First-principles data

α-cristobalite SiO2(101) with 4.9 single silanols per nm², reaction O-H* + SiH2I2 → O-SiH2I* + HI (first ligand exchange), 1.63 nm² cell by ωB97M-V//r2SCAN+rVV10 (remark: not checked against measurements) → pre-reaction adsorption energy, negative when bound -0.54 eV, reaction energy from separated reactants to separated products -0.44 eV, reaction energy ΔE, separated reactants → separated products, at the most favorable site found -0.52 eV, reaction energy from separated reactants to adsorbed products, before desorption -0.71 eV, E_des (product) 0.27 eV
Si(100)-(2×1), with one F on each dimer atom, etch step (*Si)2(*SiF)Si• + CH3F(g) → (*Si)2(*SiF)SiF + CH3(g) (the dangling bond taking F from CH3F), 1.18 nm² cell by HSE06-D3(BJ)//r2SCAN+rVV10 (remark: not checked against measurements) → binding energy of the reactant on the surface before reaction (negative if bound) -0.38 eV, reaction energy from the separated reactants to the separated products -0.70 eV, reaction energy from the separated reactants to the adsorbed products, before desorption -0.86 eV, reaction energy of the product desorption step 0.16 eV
hydroxylated monoclinic HfO2(001) with 7.6 bridging OH/nm², reaction O-Hf(C5H5)(NMe2)2* + H2O → O-Hf(C5H5)(NMe2)(OH)* + HNMe2 (co-reactant's ligand exchange; following O-H* + HfCp(NMe2)3 → O-Hf(C5H5)(NMe2)2* + HNMe2; the grafted Hf is bonded to two O and one OH of the surface), in-plane supercell area 1.06 nm² by rev-vdW-DF2//r2SCAN+rVV10 (remark: not checked against measurements) → pre-reaction adsorption energy, negative when bound -0.82 eV, reaction energy from separated reactants to separated products -0.52 eV, reaction energy ΔE, separated reactants → separated products, at the most favorable site found -1.30 eV, reaction energy from separated reactants to adsorbed products, before desorption -1.14 eV, E_des (product) 0.62 eV
SiC (4H polytype, (000-1) face, H-covered), reaction SiH2Cl2(g) + H* → SiH2Cl* + HCl(g) (exchange with a surface group; the two bonds swap partners) at a surface C atom, A_cell = 0.98 nm² by rev-vdW-DF2//r2SCAN+rVV10 (remark: not checked against measurements) → reactant E_ad (negative for exothermic adsorption) -0.30 eV, reaction energy from separated reactants to separated products 0.45 eV, reaction energy from isolated reactants to adsorbed products (before desorption) 0.17 eV, energy cost of releasing the product molecule from the surface into the gas phase 0.29 eV